First-principles data

Within r2SCAN+rVV10, (Mg, Si) co-doped layered hexagonal Al$_{0.67}$Sc$_{0.33}$N with 8.33% Mg and 8.33% Si on the cation sites, layers held flat (stress-free, one quasi-random Al24Sc16Si4Mg4N48 cell) is found to have an effective coordination number of Mg of 4.7, an average bond length of Mg of 2.104 Å, an effective coordination number of N of 4.4 and an average bond length of N of 2.004 Å.